| Formula | Symmetry | System | Method | Remark | Result |
|---|---|---|---|---|---|
| tetragonal Ca₂InGaAs₂ | P4mm | P = 3 GPa | DFT-PBEsol | - | density of states within about 0.2 eV of the Fermi energy 0.303 states/eV per atom |
| tetragonal CaRuZn₂ | P4/mmm | - | PET-OMAD-S (machine-learned potential) | - | bulk modulus B_0 90 GPa |
| cubic MnPd₇ | Fm3̄m | - | MACE-MPA-0 (machine-learned potential) | not the ground state | bulk modulus B_0 143 GPa |
| Ta2Nb2Pt | Cm | - | DFT (LDA) | - | density of states within about 0.4 eV of the Fermi energy 0.831 states/eV per atom |
| orthorhombic Mo₃Cr | Immm | - | DFT-PBEsol | - | average volume per atom 14 Å^3/atom |
| cubic Mg₆GeO₈ | Fm3̄m | - | PET-OMat-S (machine-learned potential) | - | G_Hill 96.42 GPa; VRH Young's modulus 233.5 GPa; elastic constant C11 234.9 GPa; elastic constant C12 84.40 GPa; elastic constant C44 113.8 GPa; Voigt-Reuss-Hill Poisson ratio ν_VRH 0.211 |
| trigonal ordered Cd₀.₅Hg₀.₅Se | P3m1 | - | DFT-PBEsol | - | lowest Γ-point phonon frequency excluding acoustic modes (imaginary reported as negative) 20.49 cm⁻¹ |
| NbZnI4 | C2/m | on the lattice of NbCdI4 | rev-vdW-DF2 | - | density of states within about 0.2 eV of the Fermi energy 0.757 states/eV per atom |